First-principles data

tetragonal FeMoNiRh (No. 119) by r²SCAN -> bulk modulus B0 236 GPa
tetragonal Ba4F10Pb (No. 139) by r²SCAN -> principal EFG component Vzz at the Pb site 4.05 ×10²¹ V/m², Pb quadrupolar asymmetry parameter ηQ 0.00
tetragonal CoF4Mg (No. 109) by r2SCAN+U -> Co quadrupolar coupling constant CQ (absolute value) 99.4 MHz, highest nuclear quadrupole resonance frequency of cobalt 21.3 MHz
RhPdZn6 (P4/mmm) by r²SCAN -> principal EFG component Vzz at the Rh site 0.01 ×10²¹ V/m²
orthorhombic AlCCa2Co2 (No. 71) by r²SCAN -> average volume per atom 18.0 Å3/atom
trigonal CaCl6PuRb (No. 163) by r2SCAN+U -> calculated electronic band gap 2.03 eV
Mg8CuZn2 (C2/m) by r²SCAN -> Cu 3d contribution to N(EF) in states per eV per Cu atom 0.036, Zn 3d contribution to N(EF) in states per eV per Zn atom 0.003
tetragonal CCo2CrZn (No. 123) by r²SCAN -> Im ε_inter at ħω = 0.5 eV 20, Im ε_inter at ħω = 0.75 eV 14, Im ε_inter at ħω = 1 eV 22, Im ε_inter at ħω = 1.25 eV 22, Im ε_inter at ħω = 1.5 eV 27, Im ε_inter at ħω = 2 eV 22
orthorhombic C5HF4N (No. 62) by r2SCAN+rVV10 -> hole effective mass along the b axis 9.2 m_e, hole mass along the a-axis 28 m_e
C28H20N2O4 (P-1) by r2SCAN+rVV10 shifted to the HSE06 gap -> long-wavelength index of refraction 1.88, optical dielectric constant 3.52, index of refraction n for 589 nm light 1.99, Δn(λ → ∞) 0.364, birefringence at a wavelength of 589 nm 0.539, Abbe value 7.9
trigonal AcInO8P2 (No. 147) by r²SCAN -> hole eff. mass (ab plane) 2.4 m_e, mh* (∥ c) 2.1 m_e
TlNO3-III (Pnma) by r²SCAN -> effective electron mass in the a direction 3.2 m_e, effective electron mass in the b direction 3.5 m_e, effective electron mass in the c direction 3.7 m_e
tetragonal BiCaMg (No. 139) by r2SCAN+rVV10 -> spectral extent of optical hyperbolicity 0.00 eV, mean imaginary part of the interband dielectric function from 800 to 2500 nm 6.6
tetragonal Bi2CmO4Cl (No. 123) by r²SCAN -> average volume per atom 17.4 Å3/atom
Ti2I5Br (Amm2) by r2SCAN+U+rVV10 -> principal EFG component Vzz at the Ti site -7.41 ×10²¹ V/m², Ti quadrupolar asymmetry parameter ηQ 0.86, Ti quadrupolar coupling constant CQ (absolute value) 44.3 MHz, highest nuclear quadrupole resonance frequency of titanium 8.73 MHz, principal EFG component Vzz at the Br site -16.8 ×10²¹ V/m², Br quadrupolar asymmetry parameter ηQ 0.29
orthorhombic strontium tantalum oxynitride (No. 40) by r²SCAN -> average volume per atom 13.1 Å3/atom
tetragonal Pd2SnZr2 (No. 127) by r²SCAN -> electron occupation of the 4d subshell per zirconium atom 3.0, occupied Zr 4d band center relative to the Fermi level -2.59 eV, electron occupation of the 4d subshell per palladium atom 9.2, occupied Pd 4d band center relative to the Fermi level -4.07 eV, electron occupation of the 5s subshell per tin atom 1.4, occupied Sn 5s band center relative to the Fermi level -8.01 eV
monoclinic AsBa6Br3Sb2 (No. 12) by r2SCAN+rVV10 -> minimum barium–arsenic bond distance d_min 3.26 Å, minimum barium–antimony bond distance d_min 3.39 Å, minimum barium–bromine bond distance d_min 3.48 Å
tetragonal Ga2LaRh2 (No. 139) by r²SCAN -> mean net atomic charge of La from Bader analysis 1.59 e, mean net atomic charge of Rh from Bader analysis -0.84 e, mean net atomic charge of Ga from Bader analysis 0.04 e
tetragonal Au4MnZr (No. 123) by r²SCAN -> total DOS at the Fermi energy calculated with SOC 0.44 per eV per atom
FrYbCl3 (Pm-3m) by r2SCAN+rVV10 shifted to the HSE06 gap -> direct-transition absorption onset at α = 10 × 10⁴ cm⁻¹ 3.60 eV, direct contribution to the absorption coefficient at 589 nm 0.00 per μm, ideal solar cell efficiency for a 0.5 μm thick absorber with direct absorption only 2.4 %
monoclinic BaRhSn (No. 12) by r²SCAN -> bulk modulus B0 34 GPa
La2Pd4GaP3 (P-4m2) by r²SCAN -> La 5d contribution to N(EF) in states per eV per La atom 0.39, La 4f contribution to N(EF) in states per eV per La atom 0.10, Pd 4d contribution to N(EF) in states per eV per Pd atom 0.28, Ga 4s contribution to N(EF) in states per eV per Ga atom 0.12, Ga 4p contribution to N(EF) in states per eV per Ga atom 0.31, P 3p contribution to N(EF) in states per eV per P atom 0.39
monoclinic B2F8Na (No. 12) by r2SCAN+rVV10 -> magnetic moment 0.09 μ_B/atom
orthorhombic V5W3 (No. 65) by r²SCAN -> mean net atomic charge of V from Bader analysis 0.51 e, mean net atomic charge of W from Bader analysis -0.85 e
hexagonal CdErGa (No. 189) by r²SCAN -> average Bader volume per Er atom 17.7 Å^3, average Bader volume per Cd atom 22.6 Å^3, average Bader volume per Ga atom 23.8 Å^3
tetragonal Hf5Rh3 (No. 123) by r²SCAN -> volume-normalized absorption cross section of a small nanosphere in water (400–700 nm) 16 μm²/μm³, volume-normalized absorption cross section of a small nanosphere in water (700–1350 nm) 4.9 μm²/μm³
tetragonal GaHf4Pd (No. 97) by r²SCAN -> Pd quadrupolar coupling constant CQ (absolute value) 29.0 MHz, highest nuclear quadrupole resonance frequency of palladium 8.71 MHz, principal EFG component Vzz at the Ga site 7.11 ×10²¹ V/m², Ga quadrupolar asymmetry parameter ηQ 0.00, Ga quadrupolar coupling constant CQ (absolute value) 29.4 MHz, highest nuclear quadrupole resonance frequency of gallium 14.7 MHz
trigonal CaMnTe2 (No. 164) by r2SCAN+rVV10 -> formation energy from the elements -1.19 eV atom⁻¹
trigonal CoHgO6Pu (No. 163) by HSE06 -> max abs(m) in Pu atomic spheres 1.39 Bohr magnetons, max abs(m) in O atomic spheres 0.10 Bohr magnetons
orthorhombic neodymium dioxycarbonate (No. 63) by r²SCAN -> effective mass of electrons 1.00 m_e
triclinic BrMoSe4 (No. 2) by r2SCAN+SOC -> energy separation of the spin-split valence bands 0.00 meV, spin-splitting coefficient αVB 0.00 eV Å, spin-orbit-induced spin splitting in the conduction band 0.00 meV, spin-splitting parameter α of the conduction band 0.00 eV Å